Simulation summary

When kyanite (Al$_{2}$SiO$_{5}$) is calculated with DD-r2SCANH, the calculated energy gap is 9.93 eV. Experimentally, Al2SiO5 (P-1) has a band gap of 9.4 eV (kyanite, 300 K, normal-incidence specular reflectance).

When monoclinic Be$_{2}$VN$_{3}$ (Cc) is calculated with DFT (r2SCAN), the calculated energy gap is 1.77 eV.

When rhombohedral TlAlO$_{2}$ (R32) is calculated with hybrid DFT (HSE06), the calculated energy gap is 3.31 eV.

When AuO (C2/c) is calculated with DFT (r2SCAN), the calculated energy gap is 0.00 eV.

When Sn2As (P-3m1) is calculated with r2SCAN+rVV10, the calculated energy gap is 0.00 eV.

When Th3Sb4 (I-43d) is calculated with hybrid DFT (HSE06), the calculated energy gap is 0.27 eV.

When pyrite-type MgSe$_{2}$ is calculated with DD-r2SCANH with spin-orbit coupling, the calculated energy gap is 2.99 eV.

When CuGe2BP4 (I-42m) is calculated with HSE06+D3, the calculated energy gap is 0.62 eV.

When Na2HgSiS4 (I-4) is calculated with r2SCAN+rVV10, the calculated energy gap is 2.61 eV.

We ran hybrid DFT (HSE06) on cubic TaFeRuIn (F$\bar{4}$3m) and found that its calculated energy gap is 0.00 eV.

We ran DFT (r2SCAN) on triclinic LaCuW$_{2}$O$_{8}$ (P$\bar{1}$) and found that its calculated energy gap is 1.50 eV.

When HgGeO₃ (No. 148) is calculated with HSE06+D3, the calculated energy gap is 1.73 eV.

When rhombohedral WS$_{2}$ (tungsten disulfide) (R3m) is calculated with HSE06+D3, the calculated energy gap is 1.32 eV. Experimentally, it has an optical gap of 2.07 eV (3R).

We ran DFT (r2SCAN) on monoclinic NaB$_{5}$C$_{10}$N$_{5}$ (Cm) and found that its calculated energy gap is 0.00 eV.

When orthorhombic CuTa$_{2}$O$_{6}$ (copper(II) tantalate) (Immm) is calculated with r2SCAN+U, the calculated energy gap is 1.87 eV. In the lab, CuTa2O6 (phase not stated) shows a band gap of 2.4 eV.

We ran hybrid DFT (HSE06) on rhombohedral Ga$_{3}$Rh$_{5}$O$_{12}$ (R3) and found that its calculated energy gap is 3.10 eV.

We ran r2SCAN+rVV10 on monoclinic WSb$_{2}$ (C2/m) and found that its calculated energy gap is 0.00 eV.

We ran hybrid DFT (HSE06) on rhombohedral PdSe$_{5}$ (R$\bar{3}$) and found that its calculated energy gap is 1.92 eV.

We ran DFT (r2SCAN) on tetragonal Zr$_{4}$CoCu$_{3}$Si$_{4}$As$_{4}$ (P$\bar{4}$2m) and found that its calculated energy gap is 0.00 eV.

We ran DFT (r2SCAN) on α-yttrium disilicate and found that its calculated energy gap is 5.46 eV.

We ran DD-RSH-CAM with spin-orbit coupling on wurtzite-derived zinc silicon nitride and found that its calculated energy gap is 5.55 eV.

When monoclinic Cd$_{3}$Zn$_{5}$Br$_{16}$ (P2/m) is calculated with hybrid DFT (HSE06), the calculated energy gap is 4.24 eV.

We ran r2SCAN+rVV10 on cubic GeIrTe (P2$_{1}$3) and found that its calculated energy gap is 0.00 eV.

When trigonal La$_{2}$AlI$_{3}$ (P$\bar{3}$m1) is calculated with DFT (r2SCAN), the calculated energy gap is 0.00 eV.